Calculated properties

Task: estimate the HSE result for Ag3Al [Pmm2] (remark: doubtful).
Answer: mean Fermi speed 11.46 10⁵ m/s

Task: estimate the WC result for ZrGe [Cmcm] (remark: doubtful).
Answer: mean Fermi speed 4.091 10⁵ m/s

Task: estimate the OFR2 result for TiSi [P4/mmm] (fixed TiAl cell) (remark: doubtful).
Answer: mean Fermi speed 4.245 10⁵ m/s

Task: estimate the LDA result for B19 TiNi [Pmma].
Answer: mean Fermi speed 2.658 10⁵ m/s

Q: What does LDA give for VZn [P21/m] (remark: doubtful)?
A: The mean Fermi speed is 2.215 10⁵ m/s.

Task: estimate the GGA-PBEsol result for SrCu [R-3m] (remark: doubtful).
Answer: mean Fermi speed 4.319 10⁵ m/s

Q: What does GGA-PBEsol give for ScRhAu2 [P4/mmm] (remark: doubtful)?
A: The mean Fermi speed is 4.202 10⁵ m/s.

Task: estimate the BEEF-vdW result for L12 Pt3Pd (remark: doubtful).
Answer: mean Fermi speed 2.636 10⁵ m/s

Q: What does MS0 give for TaNbNi2 [P4/mmm] (remark: doubtful)?
A: The mean Fermi speed is 4.266 10⁵ m/s.

Q: What does PBEsol+SOC give for RuAu3 [Pm-3m]?
A: The mean Fermi speed is 2.329 10⁵ m/s.

Q: What does r²SCAN give for CuAgZnIn [F-43m] (remark: doubtful)?
A: The mean Fermi speed is 15.69 10⁵ m/s.

Task: estimate the WC result for TiBiS2 [P-6m2] (under +1.8% shear between [11-20] and [0001]) (remark: doubtful).
Answer: mean Fermi speed 3.964 10⁵ m/s

Task: estimate the GGA-PBEsol result for TiHf2Ga [P4/mmm] (remark: doubtful).
Answer: mean Fermi speed 2.745 10⁵ m/s

Q: What does LAK give for WRuNi2 [I4/mmm] (remark: doubtful)?
A: The mean Fermi speed is 2.334 10⁵ m/s.

Q: What does HSE give for Ti3In [Pm-3m] (remark: doubtful)?
A: The mean Fermi speed is 3.112 10⁵ m/s.

Task: estimate the HISS result for TaSi [Cmcm] (remark: doubtful).
Answer: mean Fermi speed 7.459 10⁵ m/s

Q: What does GGA-PBEsol give for L12 PtCu3 (-1.2% (001) biaxial strain) (remark: doubtful)?
A: The mean Fermi speed is 5.727 10⁵ m/s.

Task: estimate the HISS result for Li2AgZn [P4/mmm] (pressurized to 6 GPa) (remark: doubtful).
Answer: mean Fermi speed 9.909 10⁵ m/s

Task: estimate the GGA-PBEsol result for BaSrAg [I4mm] (remark: doubtful).
Answer: mean Fermi speed 3.490 10⁵ m/s

Q: What does r²SCAN give for Nb2MoAu [Fm-3m]?
A: The mean Fermi speed is 3.594 10⁵ m/s, the direction-averaged Drude plasma frequency is 4.637 eV and the ⟨ρλ⟩ (orientational average) is 9.815 10⁻¹⁶ Ω m².

Task: estimate the HSEsol result for Nb2VMn [Fm-3m].
Answer: mean Fermi speed 4.935 10⁵ m/s

Q: What does GGA-PBEsol give for VRuAgAu [Pmmm] (remark: doubtful)?
A: The mean Fermi speed is 2.742 10⁵ m/s.

Task: estimate the GGA-PBEsol result for TiTe3 [P4/mmm] (remark: doubtful).
Answer: mean Fermi speed 4.423 10⁵ m/s

Task: estimate the r²SCAN result for AlPt [Pm-3m] (fixed ScPt cell) (remark: doubtful).
Answer: mean Fermi speed 9.471 10⁵ m/s